Crystal  Theory  E_relax for the first trapped electron [eV]  Optical trap depth of the first electron [eV]  Binding energy [eV]
threefold vacancy beside La in polar HfO2 at Δμ(O) = −3.8 eV  Ours   (r2SCAN, Freysoldt)  0.984  2.77  1.89